HSE gives a (10$\bar{1}$1)-oriented surface of hexagonal In$_2$Ni$_3$ (space group P6$_3$/mmc, hexagonal) (t$_{film}$ = 8.5 Å) an electron work function of 4.3 eV.

r²SCAN+D3(BJ)-ATM predicts that a (110)-oriented surface of rutile vanadium(IV) oxide (t$_{film}$ = 9.6 Å) has an electron work function of 5.7 eV. Experimentally, VO2 (P21/c) has a work function of 4.81 eV.

HSE predicts that a (0001)-oriented surface of hexagonal Mg$_4$Ca$_3$ (space group P6$_3$/m, hexagonal) (t$_{film}$ = 8.2 Å) has an electron work function of 3.3 eV.

GGA-PBEsol predicts that a (10$\bar{1}$0)-oriented surface of hexagonal Ga$_3$ZnSc$_3$Ge$_2$ (space group P$\bar{6}$2m, hexagonal) (t$_{film}$ = 17.6 Å) has an electron work function of 3.5 eV.

r²SCAN gives the (001) surface of ZrGe (space group Pnma) (5.4 Å film) an electron work function of 4.0 eV.

mBEEF gives a (100)-oriented surface of monoclinic SnPt$_2$Sr$_2$ (space group C2/c, monoclinic) (t$_{film}$ = 9.8 Å) an electron work function of 2.7 eV.

TASK gives the (11-20) surface of BaSrMgPd (space group R3m) (9.1 Å film) an electron work function of 2.3 eV.

r²SCAN+SOC gives a (010)-oriented surface of orthorhombic AuPd$_2$Ca$_3$ (space group Cmmm, orthorhombic) (t$_{film}$ = 7.4 Å) an electron work function of 3.0 eV.

HSE predicts that a (11$\bar{2}$0)-oriented surface of trigonal CuNi$_3$Ti$_2$ (space group P$\bar{3}$m1, trigonal) (t$_{film}$ = 8.3 Å) has an electron work function of 4.2 eV.

r²SCAN gives a (0001)-oriented surface of hexagonal Zn$_3$Au$_3$Ca (space group P6$_3$/m, hexagonal) (t$_{film}$ = 6.3 Å) an electron work function of 3.5 eV.

r²SCAN gives a neutral As vacancy in a sheet of AsSeCl (36-atom cell) (remark: doubtful) an electron work function of 5.8 eV.

vdW-DF2 gives a (101)-oriented surface of tetragonal Ir$_3$Si (space group I4/mcm, tetragonal) (t$_{film}$ = 8.7 Å) an electron work function of 5.1 eV.

r²SCAN gives a (100)-oriented surface of orthorhombic In$_6$La$_5$Sr (space group Immm, orthorhombic) (t$_{film}$ = 8.3 Å) an electron work function of 3.4 eV.

r²SCAN gives the (010) surface of RuRh2Pt6 (space group C2/m) (5.8 Å film) an electron work function of 5.5 eV.

BLYP gives the (100) surface of SrMnSb2 (space group P4/nmm) (4.4 Å film) (remark: not the ground state) an electron work function of 3.4 eV.

GGA-PBEsol gives a (100)-oriented surface of tetragonal Zn$_3$Pt (space group I4/mmm, tetragonal) (t$_{film}$ = 3.7 Å) (remark: doubtful) an electron work function of 3.6 eV.